{"formula": "Sr2NiCu", "sg": "R3m", "case": "(11-20) surface, 4.2 Å film", "xc": "r2SCAN meta-GGA", "density of states within about 0.2 eV of the Fermi level [states/eV per atom]": 0.757}
{"formula": "cadmium zinc selenide (Cd2ZnSe3)", "sg": "P31m", "case": "(10-10) slab, 18.8 Å thick layer", "xc": "r2SCAN+D4", "electron affinity [eV]": 4.29}
{"formula": "gadolinium manganese iron silicide (Gd4MnFe3Si4)", "sg": "I-42m", "xc": "GGA-PBEsol", "density of states within about 0.4 eV of the Fermi level [states/eV per atom]": 0.988, "spin polarisation near the Fermi level [%]": -14.57, "largest spin moment on one atom [μB]": 6.864, "energy of mixing from GdMnSi and GdFeSi in the P4/nmm structure [meV/atom]": 10.22}
{"formula": "magnesium oxalate", "sg": "P21/c", "xc": "GGA-PBEsol", "calculated widest gap near the Fermi level [eV]": 3.465, "calculated gap between filled and empty levels [eV]": 3.465}